Q: What does HSE06 hybrid DFT give for Nb₆WAl in Pm3̄?
A: The density of states N(E) averaged over approximately EF ± 0.4 eV is 0.642 states/eV per atom.

Task: estimate the rVV10 result for a neutral iodine vacancy defect (site 3 of 4) in BiI in P1̄ (bismuth-rich, 32 atoms/cell).
Answer: defect formation energy 1.30 eV

Task: estimate the r2SCAN+D4 result for a neutral gallium vacancy defect in Ga₂S₂Se in I4₁md (40-atom supercell).
Answer: total spin moment ms of the cell 1 μB and maximum local spin moment 0.342 μB

Q: What does HSE06 hybrid DFT give for a neutral silicon vacancy defect in Sc₃Si₂ in P4/mbm (30-atom supercell)?
A: The density of states N(E) averaged over approximately EF ± 0.4 eV is 0.621 states/eV per atom.

Task: estimate the r2SCAN meta-GGA result for the (11-20) surface of Cd3ZnS2Te2 in P3m1 (10.7 Å film).
Answer: IP 5.67 eV

Task: estimate the DFT (PBEsol) result for the (112̄0) surface of Tl₂MnSnCl₆ in R3̄ (3.7 Å thick film) (remark: not the ground state).
Answer: surface energy per unit area 0.23 J/m²

Task: estimate the HSE06 hybrid DFT result for Sr₂CaPbS₄ in P2/m.
Answer: computed widest band gap in the vicinity of the Fermi level 3.125 eV and computed energy separation between the highest filled and lowest empty states 3.125 eV

Q: What does DFT-LDA give for a neutral N vacancy (site 2 of 5) in InAl5N5As in P3m1 (36-atom cell, from the pure elements) (remark: doubtful: it includes the strain energy of another functional's geometry)?
A: The defect formation energy is 6.59 eV.

Q: What does PBEsol+D3(BJ) give for the (101) surface of MgCu₂Zn₄ in I4/mmm (7.7 Å thick film) (remark: doubtful: it includes the strain energy of another functional's geometry)?
A: The surface energy per unit area is 1.92 J/m².

Q: What does DFT (PBEsol) give for the (110) surface of La₃Cu in P4/mmm (7.7 Å thick film) (remark: doubtful)?
A: The density of states N(E) averaged over approximately EF ± 0.2 eV is 1.323 states/eV per atom.

Task: estimate the DFT-LDA result for a neutral vanadium vacancy defect in VNiP in P6̄2m (27-atom supercell, referenced to the pure elements) (remark: doubtful: it includes the strain energy of another functional's geometry).
Answer: defect formation energy 1.46 eV

Q: What does HISS give for the (001) surface of AuCu₂ in I4₁/amd (17.2 Å thick film)?
A: The work function φ is 4.75 eV.